Ir<sub>3</sub>B<sub>2</sub> (Fdd2, No. 43) by MS0 → density of states within about 0.4 eV of the Fermi level 0.569 states/eV per atom
ZrSc<sub>2</sub>N<sub>3</sub>, (001) slab, t<sub>film</sub> ≈ 10 Å, surface ∥ parent {110}_cubic by DFT-HSE06 → work function 2.11 eV
PtTe (R-3m), Sn substituting for Pt, 25% Sn by DFT (LDA) → density of states within about 0.4 eV of the Fermi level 0.567 states/eV per atom
AgAsO<sub>3</sub> (R-3, No. 148) by DFT-r2SCAN (remark: doubtful: it includes the strain energy of another functional's geometry) → formation energy -1.03 eV/atom